MgAl2O4 [Fd-3m], spinel structure, shear on (111) along [-1-12], other stresses relaxed; DFT-r2SCAN (remark: past the first instability in r2SCAN); shortest interatomic distance d(Al–O) at the highest stress for pairs that were neighbours before straining 1.84 Å; maximum Al–O bond length at peak stress (bonds as defined in the unstrained crystal) 2.29 Å; shortest interatomic distance d(Mg–O) at the highest stress for pairs that were neighbours before straining 1.89 Å; maximum Mg–O bond length at peak stress (bonds as defined in the unstrained crystal) 2.05 Å